crystal, space group, case, theory, remark, result
ZnV7O17, "P-1, triclinic", -, r2SCAN+U, -, formation energy -2.31 eV/atom
HfFe7Co16Sn7P, "F-43m, cubic", -, r²SCAN, -, volume 13.2 Å³/atom
BaAg3Sb2, "C2/m, monoclinic", -, r2SCAN+rVV10, -, magnetic moment 0.00 μB/atom
PtGaSe, "P21/c, monoclinic", neutral vacant Ga site (Va_Ga), r²SCAN, -, change of the net moment by a vacancy 1.55 μB
Zn4AsS2Cl(110), "I-4, tetragonal", -, r²SCAN, -, surface energy 0.73 J/m2
BaSc35As25S10, Pmm2, -, r²SCAN, -, volume 20.2 Å³/atom
Fe5Pt4Au, P4/m, -, r²SCAN, -, largest atomic moment 3.27 μB; magnetisation 1.44 T; size of the spin polarisation at Fermi level 56 %; lead of parallel spins over the best other order 40 meV per magnetic atom
AgAlHfSe4, "P4122, tetragonal", -, HSE06, -, volume 23.9 Å³/atom
K5AgPb3I12, "P2/m, monoclinic", -, HSEsol, -, formation energy -1.09 eV/atom
lanthanum niobate (LaNbO4), "C2/c, monoclinic", -, r2SCAN+rVV10, -, formation energy -3.47 eV/atom
calcite-type gallium borate, -, -, r²SCAN, -, density 4.96 g/cm³; energy above competing phases -29 meV/atom; cohesive energy 5.82 eV/atom
Al2SiS, "I-42d, tetragonal", -, HSE06, -, formation energy -0.43 eV/atom
MgSe, P63/mmc, (21-30) surface, r²SCAN, -, surface energy 0.63 J/m2
TbNi2Sb2, "P4/nmm, tetragonal", -, r²SCAN, 4f levels left out, theoretical band gap 0.00 eV
Mn3Pd2Ge4, "Pm, monoclinic", -, r²SCAN, -, volume 16.3 Å³/atom
TlSbO2, "C2/c, monoclinic", -, r²SCAN, -, shear modulus 14 GPa; Young's modulus 33 GPa
MgAu3(114), "I4/mmm, tetragonal", -, r²SCAN, -, surface energy 0.93 J/m2
Y8Ir3Pd21, Fm-3m, -, r²SCAN, -, volume 17.1 Å³/atom
LiAl3P2Te2, "P-4m2, tetragonal", face: (0 0 1), r2SCAN+rVV10, with most of the surface rearranged, mean surface energy of the equilibrium shape 0.65 J/m²; share of the equilibrium shape on its main form of face 45 %; flatness of the equilibrium shape 2.06; elongation of the equilibrium shape 1; sphericity of the equilibrium shape 0.86; formation energy of a 5 nm particle -0.595 eV per atom
Li3Al3SiTe4Se4, P2, (10-1) surface, r2SCAN+rVV10, -, surface energy 0.56 J/m2
copper chromate (CuCrO4), "P21/m, monoclinic", -, r2SCAN+U+rVV10, -, density 4.24 g/cm³; energy above competing phases -24 meV/atom
Ta2Nb2Si2C3, "P63/mmc, hexagonal", -, r²SCAN, -, shear modulus 121 GPa; Young's modulus 309 GPa
Hf2TaC3, "Immm, orthorhombic", -, r²SCAN, -, formation energy -0.99 eV/atom
PbSiC2(100), "I-42d, tetragonal", -, r²SCAN, -, surface energy 0.94 J/m2
ordered NaSe0.5S0.5, "P-3m1, trigonal", -, DD-RSH-CAM with spin-orbit coupling, -, theoretical band gap 2.56 eV
Ti5O(AsO4)6, "P-31c, trigonal", -, HSE06, -, magnetic moment 0.00 μB/atom
LaCu4Ag, "F-43m, cubic", -, r²SCAN, -, shear modulus 31 GPa; Young's modulus 83 GPa
Ca2SnTe3, "I4/mmm, tetragonal", -, DD-RSH-CAM with spin-orbit coupling, -, theoretical band gap 0.85 eV
TiAl2, C2/m, (20-1) surface, PBEsol, -, surface energy 1.86 J/m2
HfFe, "Fd-3m, cubic", -, r²SCAN, -, formation energy -0.16 eV/atom
Ba11Ga9C60, "Amm2, orthorhombic", -, r2SCAN+rVV10, -, elongation of the equilibrium shape 1.09; flatness of the equilibrium shape 3.86; share of the equilibrium shape on its main form of face 58 %; mean surface energy of the equilibrium shape 0.89 J/m²; formation energy of a 5 nm particle 0.010 eV per atom
Co2PtGe4As2(010), "P21/c, monoclinic", -, r²SCAN, -, work function 4.57 eV